Computed values

Q: What does r²SCAN+rVV10 give for Hf0.5Zr0.5O2 (polar orthorhombic, Pca2_1) co-doped with Gd on 6.25% and Sc on 6.25% of cation sites, with charge-compensating vacancies on 3.12% of the O sublattice (unstressed, disorder represented by a single Hf14Zr14Gd2Sc2O62 quasirandom cell) (remark: the polar phase is strongly distorted)?
A: The effective coordination number of Sc is 6.3, the mean bond length of Sc is 2.149 Å, the effective coordination number of O is 3.4 and the mean bond length of O is 2.143 Å.

Q: What does HSE06 give for Ru substituting for Al in B3 AlAs?
A: The emission width at 300 K (electron capture at charge +1) is 0.27 eV.

Q: What does scalar-relativistic Hartree-Fock give for an isolated H⁰–Rb⁰ atom pair (lowest-lying state found, unrestricted orbitals) (remark: unlike r2SCAN's)?
A: The net number of unpaired spins (1 Å apart) is 2.

Q: What does PBEsol ΔSCF on r²SCAN+rVV10 geometries give for a Br atom (bonded to Si of the surface) of reacted HfBr4 (split into Br3ClHf (with Cl from the slab, with no bond to the surface) and Br (on Si)) on Cl/Si(100)-(2×1) (1 ML, one Cl per dimer atom) (adsorbed at an areal density of 0.85/nm²) (remark: its lab check passed, but had no case like this; other products may be lower)?
A: The core-level Br 3d5/2 binding energy (from the vacuum level of the adsorbate-free surface, calibrated to one measured line) is 74.59 eV.